Simulation summary

r2SCAN+rVV10//rev-vdW-DF2 run on surface reaction CCHCO_ads → CHC_ads + CO_ads over Ru(10-15) (remark: the same calculation in rev-vdW-DF2 missed its lab check) finished: activation energy from the adsorbed reactant = 0.26 eV
r2SCAN+rVV10//rev-vdW-DF2 run on SiF2N(CH3)2* → SiFN(CH3)2* + F* on the Si-terminated tetragonal MoSi2(112) surface (remark: the same calculation in rev-vdW-DF2 missed its lab check) finished: activation energy from the adsorbed reactant = 0.84 eV
RPBE//rev-vdW-DF2 run on dissociation of adsorbed CHNCC into adsorbed CCNC and H on the Al/Co-terminated CoAl(110) surface (remark: the program warned about an electronic state) finished: activation energy from the adsorbed reactant = 0.52 eV
optB88-vdW//rev-vdW-DF2 run on the reaction AlI* → Al* + I* on Al/Rh-terminated RhAl(110) (remark: the same calculation in rev-vdW-DF2 missed its lab check) finished: activation energy from the adsorbed reactant = 0.46 eV, E_TS − E(gas-phase reactant) = -2.57 eV
rev-vdW-DF2 run on reaction Ta(NH3)Cp(CO)* → TaCp(CO)* + NH3* on N-terminated ε-TaN(10-11) (remark: this method missed its lab check; the barrier may be far too high, as the path may not begin at the reactant's lowest pose) finished: activation energy from the adsorbed reactant = 0.57 eV
optB88-vdW//rev-vdW-DF2 run on SiHCl* → SiCl* + H* on the Si-terminated tetragonal WSi2(112) surface (remark: the same calculation in rev-vdW-DF2 missed its lab check; the barrier may be too low, as DFT didn't follow the whole path) finished: activation energy from the adsorbed reactant = 0.64 eV
RPBE//rev-vdW-DF2 run on the reaction SiHF2* → SiHF* + F* on Si-terminated Mo3Si(110) finished: activation energy from the adsorbed reactant = 0.51 eV
RPBE//rev-vdW-DF2 run on Mo(CO)₂(NO)(ads) → Mo(CO)₂(ads) + NO(ads) on Mo(111) finished: activation energy from the adsorbed reactant = 0.20 eV
RPBE//rev-vdW-DF2 run on dissociation of adsorbed SiCl3 into SiCl2* and Cl* on Si-terminated Mo5Si3(110) finished: activation energy from the adsorbed reactant = 0.19 eV
r2SCAN+rVV10//rev-vdW-DF2 run on decomposition of surface-bound CH3C(CH)O to surface-bound CH3C(C)O and hydrogen adatom on Co(0001) (remark: the same calculation in rev-vdW-DF2 missed its lab check) finished: activation energy from the adsorbed reactant = 1.18 eV
RPBE//rev-vdW-DF2 run on the reaction CH3CHC* → CH2CHC* + H* on Si-terminated ZrSi2(021) (axes c < a < b) finished: activation energy from the adsorbed reactant = 1.25 eV
r2SCAN+rVV10//rev-vdW-DF2 run on CH2C* → CH2* + C* on Si-terminated TaSi2(10-12) (remark: the same calculation in rev-vdW-DF2 missed its lab check) finished: activation energy from the adsorbed reactant = 1.16 eV
RPBE//rev-vdW-DF2 run on decomposition SiHCl* → SiCl* + H* over Ni-terminated δ-Ni2Si(100), indexed with b < a < c finished: activation energy from the adsorbed reactant = 0.21 eV
optB88-vdW//rev-vdW-DF2 run on cyclo[CH2CH2CH2CH2CH2CH2CH2CH]_ads → cyclo[CH2CH2CH2CH2CH2CH2CHCH]_ads + H_ads at the iridium (111) surface (remark: the same calculation in rev-vdW-DF2 missed its lab check) finished: activation energy from the adsorbed reactant = 0.47 eV
RPBE//rev-vdW-DF2 run on decomposition of surface-bound CH3N(CH3)CH2C(CH2)O to surface-bound CH3N(CH2)CH2C(CH2)O and hydrogen adatom on Cu(111) finished: activation energy from the adsorbed reactant = 1.01 eV
RPBE//rev-vdW-DF2 run on cyclo[C(CH2CH3)CH2CH2CH2CH2]* → cyclo[C(CH2CH3)CH2CH2CH2CH]* + H* on Al/Ni-terminated NiAl(110) finished: activation energy from the adsorbed reactant = 0.21 eV
RPBE//rev-vdW-DF2 run on the reaction SiF3N(CH3)2* → SiF2N(CH3)2* + F* on Si-terminated NbSi2(10-12) (remark: the saddle has no imaginary mode on a rigid slab; the surface itself rearranges; DFT didn't follow the whole path; the reactant is unbound in this method, so this means little) finished: activation energy from the adsorbed reactant = 0.88 eV
r2SCAN+rVV10//rev-vdW-DF2 run on decomposition of surface-bound AlF3 to surface-bound AlF2 and fluorine adatom on Rh(211) (remark: the same calculation in rev-vdW-DF2 missed its lab check; the slab's lower magnetic state isn't used) finished: activation energy from the adsorbed reactant = 0.82 eV, E_TS − E(gas-phase reactant) = -1.41 eV
optB88-vdW//rev-vdW-DF2 run on Co(CO)3(ads) → Co(CO)2(ads) + CO(ads) on mixed-terminated (Co/Si) CoSi2(110) (remark: the same calculation in rev-vdW-DF2 missed its lab check) finished: activation energy from the adsorbed reactant = 0.28 eV
optB88-vdW//rev-vdW-DF2 run on the reaction ScCpCl* → Sc(Cp)* + Cl* on Sc/Si-terminated ScSi(010) (axes c < a < b) (remark: the same calculation in rev-vdW-DF2 missed its lab check; the program warned about an electronic state) finished: activation energy from the adsorbed reactant = 0.85 eV
optB88-vdW//rev-vdW-DF2 run on TiH(NH)F(ads) → TiHF(ads) + NH(ads) on mixed-terminated (N/Ti) TiN(100) (remark: the same calculation in rev-vdW-DF2 missed its lab check; the saddle has no imaginary mode on a rigid slab) finished: activation energy from the adsorbed reactant = 2.56 eV
r2SCAN+rVV10//rev-vdW-DF2 run on the reaction COOH* → CO2* + H* on Si-terminated NiSi2(111) (remark: the same calculation in rev-vdW-DF2 missed its lab check) finished: activation energy from the adsorbed reactant = 0.81 eV
RPBE//rev-vdW-DF2 run on CHCHCHCH* → CHCHCH* + CH* on Al-terminated θ-CuAl2(001) finished: activation energy from the adsorbed reactant = 1.12 eV
RPBE//rev-vdW-DF2 run on reaction MoH(NH3)Cp2* → MoHCp2* + NH3* on Mo/N-terminated β-Mo2N(001) finished: activation energy from the adsorbed reactant = 0.45 eV
RPBE//rev-vdW-DF2 run on the reaction CH3CNCH3* → CH3NCCH2* + H* on Al/Sc-terminated Al3Sc(111) finished: activation energy from the adsorbed reactant = 1.01 eV
rev-vdW-DF2 run on the reaction Ta(CH3CH(CH2)CH3)I4* → Ta(CH3C(CH2)CH3)I4* + H* on Al-terminated Al3Ta(110) (remark: this method missed its lab check) finished: activation energy from the adsorbed reactant = 1.25 eV
r2SCAN+rVV10//rev-vdW-DF2 run on reaction TiCp2* → Ti(Cp)* + (Cp)* on Al-terminated Al3Ti(110) (remark: the same calculation in rev-vdW-DF2 missed its lab check; a bond is so stretched that an adsorbate may be little more than its pieces) finished: activation energy from the adsorbed reactant = 0.03 eV
r2SCAN+rVV10//rev-vdW-DF2 run on *CH3OH → *CH2OH + *H on C54-TiSi2(111) (Si-terminated) (remark: the same calculation in rev-vdW-DF2 missed its lab check) finished: activation energy from the adsorbed reactant = 1.49 eV, E_TS − E(gas-phase reactant) = 0.93 eV
rev-vdW-DF2 run on decomposition of surface-bound WCl4 to surface-bound WCl3 and chlorine adatom on W(110) (remark: this method missed its lab check; further bonds break past the saddle) finished: activation energy from the adsorbed reactant = 0.02 eV
rev-vdW-DF2 run on CH3CH2CH2CH* → CH3CH2CH2C* + H* on the Ni/Si-terminated NiSi(010) surface (lattice parameters b < a < c) (remark: this method missed its lab check) finished: activation energy from the adsorbed reactant = 0.85 eV
optB88-vdW//rev-vdW-DF2 run on dissociation of adsorbed OSiO into SiO* and O* on Al-terminated RuAl(100) (remark: the same calculation in rev-vdW-DF2 missed its lab check) finished: activation energy from the adsorbed reactant = 1.39 eV
r2SCAN+rVV10//rev-vdW-DF2 run on decomposition of adsorbed CH3N to adsorbed CH2N and adsorbed H on silicon-terminated HfSi(210) (indexed with b < c < a) (remark: the same calculation in rev-vdW-DF2 missed its lab check) finished: activation energy from the adsorbed reactant = 0.99 eV